Computed values

[DD-PBE0 on HSE06 geometries] Ge, Cu_Ge, at the measured lattice, charge 0, spin 1/2, about Cs symmetry, nucleus: Cu with 4 Ge at 2.30 to 2.38 Å, part of the defect and with the most spin (remark: transition-metal guests' couplings missed their lab check; probably depends on the cell's size; sensitive to the k-mesh; rough, as it's sensitive to the k-mesh; the orbital term is left out, and may be large): axial ⁶³Cu hyperfine coupling b (A∥ = a + 2b) = 31.0 MHz
[hybrid DFT (HSE06)] monoclinic HfO2 (space group P2_1/c), Y_Hf–Cu_i center, charge +1, spin 1/2, about C1 symmetry, nucleus: Cu with 4 O at 1.90 to 1.92 Å and 2 Hf at 2.55 Å, part of the defect and with the most spin (remark: transition-metal guests' couplings missed their lab check; the orbital term is left out, and may be large): axial ⁶³Cu hyperfine coupling b (A∥ = a + 2b) = -256 MHz